| Compound | Space group | Method | Harmonic average of the effective mass of holes over crystal directions [m₀] |
|---|---|---|---|
| AlGaB2N4 | R3m | rev-vdW-DF2 | 0.638 |